{"compound": "CHOH adsorbed on PF₃-precovered Ir(111) with 2.9 PF₃ per nm²", "system": "supercell area of 1.03 nm²", "method": "RPBE//rev-vdW-DF2", "remark": "the same calculation in rev-vdW-DF2 missed its lab check on clean surfaces", "ΔE_form with CH₄, H₂O and H₂ gases as the energy reference [eV]": 1.61, "change in E_ads with respect to the pristine surface (positive = less strongly bound) [eV]": 0.05}
{"compound": "vacancy-compensated Sr-doped Pca2₁ Hf₀.₅Zr₀.₅O₂, Sr on 3.12% of cation sites and vacancies on 1.56% of O sites", "system": "ε = 0% (biaxial), (001) film, Zr₁₆Hf₁₅SrO₆₃ SQS supercell, uniform P reversal along the tetragonal-mediated path", "method": "DFT (PBEsol)", "remark": "the same calculation in r2SCAN+rVV10 missed its lab check; real films switch at far lower fields", "Ec (intrinsic, max. path slope, forward) [MV/cm]": 11.2, "intrinsic switching field from the maximum slope of the energy path, backward [MV/cm]": 7.8}
{"compound": "loss of one O atom from adsorbed CO₂ to the Ru(101̄5) surface, leaving CO* and O*, at an oxygen precoverage of 8.9 atoms per nm²", "system": "supercell area of 1.35 nm²", "method": "r2SCAN+rVV10//rev-vdW-DF2", "remark": "not checked against measurements; the layer rearranges into a higher form than its reference, and a lower one may exist; the search may have missed a lower arrangement of the layer", "reaction energy with each species adsorbed separately [eV]": 0.09}
{"compound": "gaseous Ir(CH3S)F5", "method": "PBE0-D3(BJ)//ωB97X-D3(BJ)", "remark": "spin-contaminated; a ground state's spin is unsure; strong spin-orbit coupling is left out", "energy of the quartet relative to the doublet [kJ/mol]": -9.7}
{"compound": "amorphous SiO₂ with 4.1 OH/nm²", "system": "those unreacted O-H bonds that were held in place (1 per cell) around the step O-H* + O-HfBr3* → (O)2HfBr2* + HBr (earlier: HfBr4 binds at O-H and loses Br as HBr), 1.5 nm² surface cell", "method": "finite-field PBEsol", "remark": "not checked against measurements; one small patch, and a learned potential made the glass; each bond is taken as a local mode", "summed IR stretch intensity (before the step, E ⊥ surface) [km/mol]": 0.0}
{"compound": "α-In₂Se₃-type monolayer of In₂SeTe₂ (Te-In-Se-In-Te from the bottom)", "system": "in a form with sixfold metals and the middle anion centred (AbCaB), on its own relaxed lattice", "method": "DFT (LDA)", "remark": "not checked against measurements; the gap closes away from the polar form, so it's sensitive to the k-mesh", "E − E_polar [meV per 5-atom cell]": 158.96}
{"compound": "wurtzite GaN", "space_group": "P63mc", "system": "Fe on Ga's site next to a vacancy of Ga, net spin 5 μB at charge -1 and 6 μB at charge -2", "method": "HSE06 + one-dimensional multiphonon theory", "remark": "may be a broken-symmetry spin state; the spin is unsure; the carrier's state changes on the way, so the curve is extrapolated; from an extrapolated curve; such values missed their lab check badly, and real capture can be far faster", "direct NMP electron capture cross section, 300 K, charge state -1 [cm²]": 9.5e-22, "direct NMP electron capture cross section, 150 K, charge state -1 [cm²]": 1.3e-22, "direct NMP electron capture cross section, 450 K, charge state -1 [cm²]": 4.7e-21, "Cn (300 K, direct multiphonon capture, defect charge q = -1 before capture) [cm³/s]": 2.5e-14, "Eσ for electron capture near 300 K, initial charge state q = -1 [eV]": 0.09}
{"compound": "NbN(100), initially unterminated, after 5.2 N/nm² were exchanged for 3 Cl each", "system": "reaction N(surface) + 3 HCl(g) → 3 Cl(surface) + NH3(g), 0.78 nm² supercell", "method": "r2SCAN+rVV10", "remark": "not checked against measurements; a rebuilt layer, which a real surface needn't reach; the slab may be too thin", "coverage-averaged reaction energy, 0 → this coverage [eV]": -2.49, "incremental reaction energy, averaged from 2.6 per nm² up to this coverage [eV]": -1.34}
{"compound": "MgO (100) surface, no adsorbates", "system": "reaction MgCl2(CH3CN)* + CH3CN(g) → MgCl2(CH3CN)2* at a top Mg atom (originally bonded to 5 O), 1.41 nm² supercell", "method": "ωB97M-V//r2SCAN+rVV10", "remark": "not checked against measurements; a state may be metastable", "ΔE of ligand uptake [eV]": -0.71}
{"compound": "AlN", "system": "Li_{Al}-Mg_{Al} pair, charge -1, spin 1, about Cs symmetry, nucleus: Al with 4 N at 1.87 to 1.91 Å, 5.0 Å from the atom with the most spin", "method": "r2SCAN on HSE06 geometries", "²⁷Al nuclear quadrupole coupling constant (NQCC) [MHz]": 5.07, "net unpaired spin inside the atomic Voronoi polyhedron [electrons]": -0.001}
{"compound": "C", "space_group": "Fd-3m", "system": "Be on C's site, charge +1, spin 3/2, about Td symmetry, nucleus: Be with 4 C at 1.69 to 1.70 Å, part of the defect and with the most spin", "method": "hybrid DFT (HSE06)", "isotropic hyperfine coupling constant for ⁹Be [MHz]": 3.04, "⁹Be anisotropic hyperfine parameter b (A∥ = a + 2b) [MHz]": 0.00, "⁹Be nuclear quadrupolar coupling constant CQ [MHz]": 0.00, "net unpaired spin inside the atomic Voronoi polyhedron [electrons]": 0.329, "net s-electron spin within the atom's projector augmented-wave sphere [electrons]": -0.001, "spin-up minus spin-down p occupation in the atom's PAW sphere [electrons]": 0.291}
{"compound": "a single Mo adatom at a B step (with a triangular microfacet) of Os(0001)", "method": "transition-state theory on RPBE with r2SCAN+rVV10's prefactor", "remark": "the same calculation in r2SCAN+rVV10 missed its lab check on barriers", "step-edge diffusion hop rate per path along the lower side of the step at 25 °C [s⁻¹]": 0.46, "step-edge diffusion hop rate per path along the lower side of the step at 100 °C [s⁻¹]": 160, "step-edge diffusion hop rate per path along the lower side of the step at 250 °C [s⁻¹]": 130000, "step-edge diffusion hop rate per path along the lower side of the step at 400 °C [s⁻¹]": 5.3e+06}
{"compound": "SiMe3(NHSiMe3) adsorbed on Si(100)-(2×1), with one F on each dimer atom", "system": "molecularly adsorbed at 0.85 per nm²", "method": "rev-vdW-DF2//r2SCAN+rVV10", "remark": "not checked against measurements", "E_slab+ads − E_slab − E_ads,free [eV]": -0.42}
{"compound": "Al₃V", "space_group": "I4/mmm", "system": "Cᵢ-Vac_{Al} pair, vacant Al 2b site, D0_22 (TiAl3-type) lattice", "method": "RPBE + defect scattering theory", "remark": "not checked against measurements; only the initial slope, as a whole at.% may add far less", "direction-averaged residual resistivity per atomic percent in the dilute limit [μΩ cm per at.%]": 71.4}
{"compound": "shorted Ga₀.₆₇Sc₀.₃₃N thin-film capacitor (wurtzite structure, (0001) orientation) with TiB₂(0001) electrodes terminated by titanium", "system": "8 cation planes thick, ordered alloy with zigzag chains of the rarer cation, AlB2-type TiB2 strained to fit the film, single domain, at the interface that the polarization points toward", "method": "r2SCAN+rVV10", "remark": "not checked against measurements; the electrode is strained by up to 5.3%; an interface reacted; the film reconstructed here", "number of contacts per unit area between film N and electrode Ti atoms [per nm²]": 31.7, "closest N(film)···Ti(electrode) contact [Å]": 2.05, "interatomic distance averaged over N(film)···Ti(electrode) contacts [Å]": 2.07, "number of contacts per unit area between film Ga and electrode Ti atoms [per nm²]": 14.1, "closest Ga(film)···Ti(electrode) contact [Å]": 2.58, "interatomic distance averaged over Ga(film)···Ti(electrode) contacts [Å]": 2.86}
{"compound": "a single W adatom at an A step (with a square microfacet) of Cu(111)", "method": "transition-state theory on PBEsol with r2SCAN+rVV10's prefactor", "remark": "the same calculation in r2SCAN+rVV10 missed its lab check on barriers; the adatom is metastable, as it's lower once it enters or rearranges the surface; only a scale, as the barrier is under 3 kT", "intralayer hop rate per path on the terrace, 100 °C [s⁻¹]": 8.5e+10, "intralayer hop rate per path on the terrace, 250 °C [s⁻¹]": 1.8e+11, "intralayer hop rate per path on the terrace, 400 °C [s⁻¹]": 2.7e+11}
{"compound": "polar orthorhombic (Pca21) ZrO2 with Ba on 3.12% of the cation sites and W on 3.12% of the cation sites", "system": "stress-free, one quasi-random Zr30BaWO64 cell, single domain, axis 1 the long one and 3 along the polarization as counted from fluorite", "method": "DFT (r2SCAN)", "remark": "not checked against measurements", "effective piezoelectric coefficient d33,f of a clamped film along c [pm/V]": -6.92}
{"compound": "In-Zn-O in the amorphous phase (In:Zn at. ratio 2:1)", "system": "In atom (bonded to 6 O at 2.15 to 2.23 Å), quenched, defect-free, sample ID 5", "method": "HSE06 on r2SCAN geometries", "remark": "such values missed their lab check, which had only other elements; a learned potential made the glass; the sign means little, as η is near 1", "indium-115 quadrupolar coupling C_Q [MHz]": -146}
{"compound": "Al_Si in the vicinity of the SiO₂/Si₃N₄ heterointerface", "system": "1.1 Å into the amorphous SiO2 from interface 2, at a site bonded to 1 N + 3 O, Fermi level at the VBM of amorphous Si3N4, against fcc Al and Si", "method": "DFT (r2SCAN)", "remark": "one site in one model; not checked against measurements", "formation energy for a defect charge of -1 [eV]": 0.91}
{"compound": "the reaction CH2CCHC(CH2)O* → CH2C(O)CHCCH* + H* on Al/Ru-terminated RuAl(110)", "method": "RPBE//rev-vdW-DF2", "forward barrier Ea,fwd, referenced to the adsorbed reactant [eV]": 0.26}
{"compound": "(0001)-oriented α-Al₂O₃ with a hydroxylated surface (15.3 bridging OH sites/nm²)", "system": "band of the bend of CH bonded to two C and Ru (mixed with the C-C stretch of CH bonded to two C and Ru; the 4th highest in wavenumber of 7 such; 2 modes per cell) at the reacting site after the step Ru(chd)(CO)3 → Ru(chd)(CO)2* + CO (chd = 1,3-cyclohexadiene), 1.4 nm² surface cell", "method": "rev-vdW-DF2", "remark": "such values missed their lab check in r2SCAN+rVV10; the product may have lower forms", "intensity-weighted band centre (harmonic) [cm-1]": 1077}
{"compound": "V_O near the HfO₂/InP(001) interface (In-terminated InP)", "system": "3.3 Å into the amorphous HfO2 from interface 1, the upper cation-terminated (001) face of InP against HfO2, at a site bonded to 4 Hf, Fermi level at the VBM of InP, against O2 molecules", "method": "DFT (r2SCAN)", "remark": "one site in one model; not converged with the cell's size; a lower structure may be missing; not checked against measurements", "formation energy for a defect charge of +2 [eV]": 0.29}
{"compound": "HfOF₂ (amorphous)", "system": "ligand transfer F* + SiHCl(CH3)2 → Cl* + SiHF(CH3)2, which hands Cl to a top Hf atom (originally bonded to 6 F), 1.39 nm² supercell", "method": "transition-state theory on r2SCAN+rVV10", "remark": "this method missed its lab check on barriers; a higher saddle may lie on the way; one site of one small amorphous model; the barrier may be largely the molecule's release from another site", "lg(r/s⁻¹) per free surface site at 150 °C, starting from the gas at a pressure of 1 Torr": -1.3, "lg(r/s⁻¹) per free surface site at 250 °C, starting from the gas at a pressure of 1 Torr": -1.0, "lg(r/s⁻¹) per free surface site at 350 °C, starting from the gas at a pressure of 1 Torr": -0.8, "log10 of the unimolecular rate constant in s⁻¹ at 150 °C, adsorbed state to transition state": -0.2, "log10 of the unimolecular rate constant in s⁻¹ at 250 °C, adsorbed state to transition state": 2.2, "log10 of the unimolecular rate constant in s⁻¹ at 350 °C, adsorbed state to transition state": 3.7}
{"compound": "monoclinic HfO₂", "system": "Ta_{Hf}-Hᵢ pair, charge -1, C1 symmetry, local vibrational mode: the 3rd highest of 3", "method": "DFT (r2SCAN)", "mode frequency (harmonic) [cm-1]": 996, "harmonic wavenumber ν̃ with a nearby oxygen-16 atom replaced by oxygen-18 [cm-1]": 991}